Formula & Case & Theory & Remark & Result \\
\hline
missing germanium atom near the interface of pseudomorphic Si$_{0.75}$Ge$_{0.25}$ on Si(001) & 2.1 Å into the Si0.75Ge0.25 from interface 1, at a site bonded to 4 Si, Fermi level at the VBM of Si0.75Ge0.25, against Ge & HSE06 & one site in one model; a nearby site is lower; a lower state of another sort isn't counted; not checked against measurements & formation energy (charge +2) 4.42 eV; formation energy (charge +1) 4.23 eV; formation energy (charge 0) 4.08 eV; formation energy (charge -1) 4.57 eV \\
bilayer of α-In2Se3-type In2S3 (fourfold side down) on α-In2Se3-type In2S3 (fourfold side up) sliding from AcBbA BcCaB to AcBbA CaAbC stacking & stacking listed bottom to top, anions in uppercase & rev-vdW-DF2 & not checked against measurements; a layer's own planes slip at some shifts, so it may keep its form only by symmetry; sensitive to the choice of valence shells & interlayer binding energy 15.68 meV/Å²; peak interlayer shear stress 333 MPa \\
wurtzite-structure AlN containing 4.17 at.% zinc and 2.08 at.% vanadium relative to total cations & no applied stress, one SQS realization with cell contents Al$_{45}$Zn$_2$VN$_{48}$ & r2SCAN+rVV10 & - & effective coordination number of Al 4.0; mean bond length of Al 1.888 Å; effective coordination number of Zn 4.0; mean bond length of Zn 2.020 Å; effective coordination number of V 4.0; mean bond length of V 1.823 Å \\
clean TiN(100) & ZrCl4 adsorbed, surface cell area 1.16 nm², p = 10 Pa & transition-state theory on rev-vdW-DF2//r2SCAN+rVV10 & not checked against measurements & log10 of the equilibrium fractional coverage by the intact molecule, ignoring reactions (250 °C) 0.0 \\